Crystal; Symmetry; Case; Functional; Remark; Result
delafossite CuInO2; R-3m; (11-20) surface, 5.0 Å film; HSE06+D3(BJ); -; ionization potential (IP) 5.24 eV
monoclinic Nb2W3Mo2; C2/m; (100) facet, 9.9 Å slab; DFT (LDA); -; E_surf 3.54 J/m^2
hexagonal boron nitride (BN); P-6m2; two-dimensional structure, thickness of 2 layers; DFT (LDA); doubtful; ionization potential (IP) 6.26 eV
triclinic Sc6InGaAl4N12; P-1; -; DFT (PBE); doubtful: it includes the strain energy of another functional's geometry; E_form -1.24 eV per atom
face-centered cubic ruthenium metal; -; (111) facet, 13.0 Å slab; MS2; -; density of electronic states g(E) within roughly 0.2 eV on either side of the Fermi level 1.234 states/eV per atom
ScInO3; C2/m; (100) surface, 5.8 Å film; DFT (PBEsol); -; ionization potential (IP) 6.58 eV
Sc3In2AlN6; P3m1; neutral In vacancy (site 2 of 2), 36-atom cell; DFT (PBE); -; "calculated largest energy gap near the Fermi level 0.864 eV; calculated electronic gap between occupied and empty levels 0.163 eV"
MoS2; -; Fe substituting for Mo in a sheet, 14.3% Fe; PW91; -; "net spin magnetisation per cell 2 Bohr magnetons; maximum site-projected spin moment 1.228 Bohr magnetons"
hexagonal TaSiC2; P63mc; (10-10) facet, 5.6 Å slab; PET-OMat-S (machine-learned potential); -; E_surf 1.44 J/m^2
trigonal GaAlNAs; P3m1; (11-20) facet, 7.2 Å slab; PET-MAD-S 1.6 (machine-learned potential); -; E_surf 0.17 J/m^2
monoclinic SnPtS4; C2/m; two-dimensional structure, thickness of 2 layers; HSE06@PBE; -; calculated E_g (direct) 2.377 eV
CaF2-type cobalt disilicide; -; neutral Si interstitial (Si_i), 24-atom cell, Co-rich growth conditions; DFT (PBE); -; ΔE_f 2.82 eV